DFT results

We ran r2SCAN+U+rVV10 shifted to the HSE06 gap on monoclinic TiLiI₄ [P2/m] and found that its calculated E_onset − E_g is 0.15 eV, its direct optical absorption onset E_onset at 10 μm⁻¹ is 2.76 eV, its α_direct at λ = 589 nm is 0.00 per μm and its ideal PCE at 0.5 μm absorber thickness (direct transitions only) is 11.1 %. We ran r2SCAN shifted to the HSE06 gap + spin-orbit coupling on KNa3Au2Bi2 [Pm] and found that its calculated E_onset − E_g is 0.25 eV, its direct optical absorption onset E_onset at 10 μm⁻¹ is 0.97 eV, its α_direct at λ = 589 nm is 45 per μm and its ideal PCE at 0.5 μm absorber thickness (direct transitions only) is 11.7 %.